Calculated properties

* δ-TaN: PET-MAD-S 1.6 (machine-learned potential) bulk modulus K 291 GPa; vs experiment: TaN (phase not stated): bulk modulus 288 GPa
* GaNbO4 in P21/c: MACE-MPA-0 (machine-learned potential) bulk modulus K 213 GPa